First-principles data

- amorphous Al2Hf2O7 on monolayer MoS2: r2SCAN (remark: a learned potential made the glass; this method failed its lab check) insulator density 6.537 g/cm³, electronic dielectric constant of the gate insulator 3.517
- a-Si$_{0.9}$La$_{0.1}$O$_{1.67}$N$_{0.19}$/GaN gate stack: r2SCAN (remark: a learned potential made the glass) insulator density 2.701 g/cm³, electronic dielectric constant of the gate insulator 2.438
- a-Tm$_2$O$_3$/MoSe$_2$ monolayer gate stack: r2SCAN (remark: a learned potential made the glass; this method failed its lab check) insulator density 8.942 g/cm³, electronic dielectric constant of the gate insulator 3.737
- a-Ga$_2$O$_3$/GaN gate stack: r2SCAN (remark: a learned potential made the glass) insulator density 4.987 g/cm³, electronic dielectric constant of the gate insulator 3.396
- a-Ta$_{0.8}$B$_{0.2}$O$_{2.3}$/Si$_3$Ge gate stack: r2SCAN (remark: a learned potential made the glass; this method failed its lab check) insulator density 6.099 g/cm³, electronic dielectric constant of the gate insulator 3.602
- amorphous Hf0.7Ta0.3O2.15 on 4H-SiC: r2SCAN (remark: a learned potential made the glass) insulator density 8.324 g/cm³, electronic dielectric constant of the gate insulator 4.123
- a-ScSmO$_3$/GaN gate stack: r2SCAN (remark: a learned potential made the glass) insulator density 5.620 g/cm³, electronic dielectric constant of the gate insulator 4.071
- a-La$_{0.9}$Zn$_{0.1}$O$_{1.45}$/Ga$_2$AsP gate stack: r2SCAN (remark: a learned potential made the glass; this method failed its lab check) insulator density 6.048 g/cm³, electronic dielectric constant of the gate insulator 4.173
- a-Hf$_{0.9}$La$_{0.1}$O$_{1.95}$/GaN gate stack: r2SCAN (remark: a learned potential made the glass) insulator density 8.592 g/cm³, electronic dielectric constant of the gate insulator 4.111
- a-BaTiO$_3$/4H-SiC gate stack: r2SCAN (remark: a learned potential made the glass) insulator density 4.274 g/cm³, electronic dielectric constant of the gate insulator 3.422
- a-SiO$_2$/InGaP$_2$ gate stack: r2SCAN (remark: a learned potential made the glass; this method failed its lab check) insulator density 2.308 g/cm³, electronic dielectric constant of the gate insulator 2.179
- amorphous LaScO3 on GaN: r2SCAN (remark: a learned potential made the glass) insulator density 5.050 g/cm³, electronic dielectric constant of the gate insulator 4.164
- amorphous Si0.7Zr0.3O1.45N0.36 on InP: r2SCAN (remark: a learned potential made the glass; this method failed its lab check) insulator density 3.084 g/cm³, electronic dielectric constant of the gate insulator 2.975
- a-Ta$_{0.8}$Nd$_{0.2}$O$_{2.3}$/GaN gate stack: r2SCAN (remark: a learned potential made the glass) insulator density 7.244 g/cm³, electronic dielectric constant of the gate insulator 4.042
- a-Ti$_{0.6}$Ca$_{0.4}$O$_{1.6}$/MoS$_2$ monolayer gate stack: r2SCAN (remark: a learned potential made the glass; this method failed its lab check) insulator density 3.216 g/cm³, electronic dielectric constant of the gate insulator 3.808
- a-Y$_{0.7}$Zr$_{0.3}$O$_{1.41}$N$_{0.16}$/Si gate stack: r2SCAN (remark: a learned potential made the glass; this method failed its lab check) insulator density 5.080 g/cm³, electronic dielectric constant of the gate insulator 4.253